DFT results

Crystal	Symmetry	Functional	Electron effective mass [m_e]
ZnTiTeO6	P-31c	DFT-r2SCAN	1.10